HSE06 run on Co₂HfSi₂ [I4/mmm, no. 139], Ti on the Hf site, 1 in 5 finished: density of states within about 0.4 eV of the Fermi level = 0.294 states/eV per atom
PBEsol run on Ba2Sr7 [P-3m1] (remark: without LO-TO splitting) finished: highest zone-center phonon = 99 cm-1
HSE06 run on La3NOS2 [C2/m], Cl substituting for S (6-fold site), 1 in 8 (remark: doubtful: it includes the strain energy of another functional's geometry) finished: substitution energy = 0.74 eV
optB88-vdW run on 2H-MoS₂ [P6₃/mmc, no. 194], Li on the Mo site, 1 in 8 (remark: doubtful) finished: net spin moment of the cell = 1.093 μB